We ran DFT-r2SCAN on HfRh6Al5 (Cmmm) and found that its nearest neighbours (Rh–Al) is 2.58 Å and its nearest neighbours (Hf–Rh) is 2.67 Å.
We ran DFT-r2SCAN on Ac5Ru2O12 (C2/m) and found that its nearest neighbours (Ru–O) is 1.94 Å and its nearest neighbours (Ac–O) is 2.50 Å.
We ran DFT-r2SCAN on LaGe (Cmcm) and found that its nearest neighbours (Ge–Ge) is 2.68 Å and its nearest neighbours (La–Ge) is 3.17 Å.
When trigonal silver fulminate (AgCNO) (R-3) is calculated with DFT-r2SCAN, the nearest neighbours (C–N) is 1.18 Å, the nearest neighbours (O–N) is 1.23 Å and the nearest neighbours (Ag–C) is 2.14 Å.
We ran DFT-r2SCAN on Mg<sub>3</sub>Au<sub>3</sub>Al<sub>2</sub> (P6<sub>3</sub>/mcm) and found that its nearest neighbours (Al–Al) is 2.66 Å and its nearest neighbours (Mg–Au) is 2.73 Å.
When In<sub>8</sub>Se (I4/mmm) is calculated with DFT-r2SCAN, the nearest neighbours (In–Se) is 3.07 Å and the nearest neighbours (In–In) is 3.25 Å.
When ErVF6 (Fm-3m) is calculated with r2SCAN+U, the nearest neighbours (V–F) is 1.94 Å and the nearest neighbours (Er–F) is 2.14 Å.
When ZrTa<sub>5</sub>Ru<sub>6</sub> (P2/m) is calculated with DFT-r2SCAN, the nearest neighbours (Ta–Ru) is 2.66 Å and the nearest neighbours (Zr–Ru) is 2.69 Å.
We ran r2SCAN+rVV10 on La<sub>3</sub>YTe<sub>6</sub> (Pnnm) and found that its nearest neighbours (Y–Te) is 2.93 Å and its nearest neighbours (La–Te) is 3.16 Å.
We ran DFT-r2SCAN on CdZnS<sub>2</sub> (R3m) and found that its nearest neighbours (Zn–S) is 2.32 Å and its nearest neighbours (Cd–S) is 2.50 Å.
We ran r2SCAN+rVV10 on C<sub>15</sub>H<sub>9</sub>BrCl<sub>2</sub>O (P2<sub>1</sub>) and found that its nearest neighbours (C–H) is 1.08 Å, its nearest neighbours (C–O) is 1.22 Å, its nearest neighbours (C–C) is 1.35 Å, its nearest neighbours (C–Cl) is 1.73 Å and its nearest neighbours (C–Br) is 1.89 Å.
When Co2Ni6Rh (C2/m) is calculated with DFT-r2SCAN, the nearest neighbours (Co–Ni) is 2.44 Å, the nearest neighbours (Ni–Ni) is 2.46 Å and the nearest neighbours (Ni–Rh) is 2.51 Å.
When Na<sub>3</sub>InCr<sub>2</sub>Se<sub>6</sub> (C2/m) is calculated with DFT-r2SCAN, the nearest neighbours (Cr–Se) is 2.58 Å, the nearest neighbours (In–Se) is 2.74 Å and the nearest neighbours (Na–Se) is 2.90 Å.
When HfAl2 (I41/amd) is calculated with DFT-r2SCAN, the nearest neighbours (Hf–Al) is 2.81 Å and the nearest neighbours (Al–Al) is 2.83 Å.
When Sc2CoAuC (P4/mmm) is calculated with DFT-r2SCAN, the nearest neighbours (Co–C) is 1.80 Å, the nearest neighbours (Sc–C) is 2.30 Å and the nearest neighbours (Sc–Au) is 2.93 Å.
We ran r2SCAN+rVV10 on RbCaNpBr6 (P-31c) and found that its nearest neighbours (Ca–Br) is 2.88 Å, its nearest neighbours (Np–Br) is 2.90 Å and its nearest neighbours (Rb–Br) is 3.38 Å.
We ran r2SCAN+U on Cs<sub>2</sub>TlCrF<sub>6</sub> (Fm-3m) and found that its nearest neighbours (Cr–F) is 1.92 Å, its nearest neighbours (Tl–F) is 2.66 Å and its nearest neighbours (Cs–F) is 3.26 Å.
We ran r2SCAN+rVV10 on C<sub>8</sub>H<sub>11</sub>N<sub>7</sub>O<sub>5</sub> (P-1) and found that its nearest neighbours (H–O) is 0.98 Å, its nearest neighbours (C–H) is 1.08 Å, its nearest neighbours (O–N) is 1.22 Å, its nearest neighbours (C–N) is 1.33 Å and its nearest neighbours (N–N) is 1.34 Å.
We ran r2SCAN+U on NiCoGeO<sub>4</sub> (P4<sub>1</sub>22) and found that its nearest neighbours (Ge–O) is 1.86 Å, its nearest neighbours (Co–O) is 1.97 Å and its nearest neighbours (Ni–O) is 2.04 Å.
When Zn5Ga4 (I4/mmm) is calculated with DFT-r2SCAN, the nearest neighbours (Ga–Ga) is 2.53 Å and the nearest neighbours (Zn–Zn) is 2.53 Å.
We ran DFT-r2SCAN on SrAlSi<sub>2</sub> (P-3m1) and found that its nearest neighbours (Al–Si) is 2.49 Å, its nearest neighbours (Si–Si) is 2.49 Å and its nearest neighbours (Sr–Si) is 3.15 Å.
When Ba<sub>7</sub>SbSe<sub>5</sub> (Cmcm) is calculated with r2SCAN+rVV10, the nearest neighbours (Ba–Se) is 3.22 Å and the nearest neighbours (Ba–Sb) is 3.48 Å.
We ran DFT-r2SCAN on YCoZn<sub>4</sub> (Pmma) and found that its nearest neighbours (Co–Zn) is 2.34 Å and its nearest neighbours (Y–Co) is 2.66 Å.
When La<sub>2</sub>Ti<sub>2</sub>O<sub>7</sub> (C2/m) is calculated with DFT-r2SCAN, the nearest neighbours (Ti–O) is 1.81 Å and the nearest neighbours (La–O) is 2.40 Å.